Computed values

## Cd3MgTe4 [I-42m]
DFT (r2SCAN) results
density: 5.19 g/cm³
energy above competing phases: 2 meV/atom
cohesive energy: 2.44 eV/atom

## PdTi3Sb7 [Pnma]
DFT (r2SCAN) results
density: 7.67 g/cm³
energy above competing phases: 38 meV/atom
cohesive energy: 3.66 eV/atom
states at Fermi level: 0.33 per eV per atom

## BiAuTe3Cl [P-3m1]
r²SCAN+D4 results
density: 7.57 g/cm³
energy above competing phases: 61 meV/atom
states at Fermi level: 0.27 per eV per atom

## Pd3Co2 [I4/mmm]
DFT (r2SCAN) results
density: 10.74 g/cm³
energy above competing phases: 35 meV/atom
cohesive energy: 4.34 eV/atom
states at Fermi level: 0.80 per eV per atom

## Cs2NaTlF6 [Fm-3m]
r²SCAN+rVV10 results
density: 5.69 g/cm³
energy above competing phases: -43 meV/atom
cohesive energy: 3.78 eV/atom

## Ca7Mg10Al16Te40 [R3]
DFT (r2SCAN) results
density: 4.26 g/cm³
energy above competing phases: 55 meV/atom
cohesive energy: 3.37 eV/atom

## Cs2N3I [P4/mbm]
r²SCAN+rVV10 results
density: 4.12 g/cm³
energy above competing phases: -10 meV/atom
cohesive energy: 3.68 eV/atom

## Zr7Y2P10 [C2/m]
DFT (r2SCAN) results
density: 4.86 g/cm³
energy above competing phases: 53 meV/atom
cohesive energy: 5.81 eV/atom
states at Fermi level: 0.32 per eV per atom